Calculated properties

trigonal GaBP2 (P3m1)
functional: vdW-DF-C09
heat of formation: -0.15 eV atom⁻¹

cubic AgZr (Pm-3m)
functional: PBEsol
ρ: 8.470 g/cc
average nearest-neighbor distance: 2.938 Å
lattice parameter along the a axis: 3.392 Å
minimum nearest-neighbour distance for Ag: 2.938 Å

rhombohedral GaAs (gallium monoarsenide) (R-3m)
functional: GFN1-xTB (tight binding)
VRH shear modulus G: 25.72 GPa
E_Hill: 65.83 GPa
elastic tensor component C11: 74.51 GPa
elastic tensor component C12: 27.99 GPa
elastic tensor component C13: 32.29 GPa
elastic tensor component C33: 129.6 GPa
experimental value: GaAs (phase not stated): shear modulus 46.6 GPa (isotropic average); GaAs (zincblende, F-43m): Young's modulus 120 GPa

monoclinic Ni2Co3Si10 (C2/m), shear strain of +2.25% between the [100] and [010] directions
functional: PBE
DOS within ~0.4 eV of E_F: 0.205 states/eV per atom

tetragonal Zr2CN (P4/mmm), under biaxial strain of +1.5% in the (100) plane
functional: PBE
lowest optical phonon frequency at Γ (imaginary shown as negative): 199.8 cm-1

tetragonal LuTaO4 (lutetium orthotantalate) (P-4m2)
functional: r2SCAN
remark: doubtful
conduction-band effective mass: 0.73 m_e

M'-type gadolinium orthotantalate
functional: r2SCAN
theoretical E_gap: 4.49 eV

Ga4N3Cl3, two-dimensional crystal, uniaxial strain ε_xx = -1%, x ∥ shortest lattice vector
functional: LDA
remark: doubtful
IP: 6.76 eV

monoclinic GaScYN3 (C2/m), lattice fixed to that of YScAlN3
functional: r2SCAN
average nearest-neighbor distance: 2.119 Å
Ga-site bond length averaged over the 6 nearest neighbours: 2.212 Å

tetragonal PbGe4 (I-4m2)
functional: PBEsol
volume: 26.2 A^3/atom

L12 FePd3 (Pm-3m)
functional: r²SCAN+rVV10
magnetic moment per atom: 1.10 μB/atom
experimental value: saturation moment per atom 1.09 μB (Cu3Au type, 0 K, ordered state)

cubic HfRu2SrO6 (Fm-3m)
functional: PBEsol
volume: 11.6 A^3/atom

SbGaAs2 (Cm)
functional: PBEsol
volume: 25.8 A^3/atom

GeTe, sheet
functional: HSE06@PBE
theoretical lowest direct bandgap: 1.029 eV

NaAg7O4 (R-3m)
functional: r2SCAN
heat of formation: -0.34 eV atom⁻¹

CdTe (cadmium(II) telluride)
functional: GW (G₀W₀@PBE)
theoretical E_gap: 1.46 eV
experimental value: band gap 1.5 eV (bulk)

tetragonal CdCaO2 (P4/mmm)
functional: PBE
total density of states (TDOS) at E_F: 0.101 states/eV per atom

tetragonal Ti3Zr2N5 (I4/mmm), under biaxial strain of +1.5% in the (001) plane
functional: PBEsol
lattice parameter along the a axis: 3.138 Å
lattice parameter c: 21.68 Å
ρ: 6.162 g/cc
average nearest-neighbor distance: 2.127 Å
shortest Zr–neighbor distance in the first coordination shell: 2.196 Å
distance from zirconium to the furthest atom in its first coordination sphere: 2.219 Å

Ga2S2Te (I41md), +1.2% biaxial strain in the (001) plane
functional: PBEsol
strain along the (001) plane normal: -0.604 %

monoclinic WSnO5 (Pm)
functional: r2SCAN
lattice parameter along the a axis: 3.792 Å
unit cell dimension b: 3.781 Å
lattice parameter c: 6.696 Å
ρ: 6.677 g/cc
average nearest-neighbor distance: 1.893 Å
β (conventional cell): 97.66 deg

spinel Rh2CdO4
functional: revPBE
hole effective mass m_h* harmonically averaged over directions: 2.670 m_e

TiNbC (P3m1), -0.5% biaxial strain in the (0001) plane
functional: r2SCAN
DOS within ~0.2 eV of E_F: 0.943 states/eV per atom
average Fermi velocity: 2.684 10⁵ m/s

trigonal Cd3Ag2Au3Pd4 (P-3m1)
functional: r2SCAN
DOS within ~0.4 eV of E_F: 0.315 states/eV per atom

monoclinic AlTaO4 (aluminum orthotantalate) (P2/c)
functional: PBE
heat of formation: -2.90 eV atom⁻¹